Formula & System & Theory & Remark & Energy change of the reaction (products minus reactants) [eV] \\
\hline
threefold-coordinated Ge with two Si and one Ge neighbours and an unpaired dangling bond, near SiO2 on relaxed Si0.75Ge0.25(001) & 0.9 Å into the Si0.75Ge0.25 from interface 1, total charge 0, reaction: Ge• + HCl → Ge-Cl + H & RPBE & one path at one site in one model; the released atom ends up bonded, not free; an end point may not be fully relaxed; the path dips below its start; the path dips below its end; the products have a lower arrangement; not checked against measurements & -0.11 \\
Si dangling bond back-bonded to two Si and one O near the HfO2/Si(001) interface & 0.6 Å into the Si from interface 2, the lower (001) face of Si against HfO2, total charge 0, reaction: among the atoms of Si-F + H2O, a step that breaks Si-F, Hf-O, O-Hf, Hf-O and O-H and forms Si-O, O-Hf, O-H, Hf-F and Hf-O & r2SCAN+rVV10 & one path at one site in one model; an end point may not be fully relaxed; the products have a lower arrangement; not checked against measurements & 1.41 \\
regular Hf-O bond near the interface of HfO2 on GaN(0001) & 1.4 Å into the amorphous HfO2 from interface 1, the Ga face, (0001), of GaN against HfO2, total charge 0, reaction: among the atoms of Hf-O + H2, a step that breaks H-H and forms O-H, Hf-H and Hf-H & HSE06 & one path at one site in one model; not checked against measurements & -0.13 \\
Ga dangling bond with two As and one O back-bond near the Al2O3/Ga-terminated GaAs(001) interface & 0.8 Å into the GaAs from interface 1, the upper cation-terminated (001) face of GaAs against Al2O3, total charge 0, reaction: among the atoms of Ga• + HF, a step that breaks As-Ga, Al-O and F-H and forms Al-F & HSE06 & one path at one site in one model; an end point may not be fully relaxed; not checked against measurements & -0.95 \\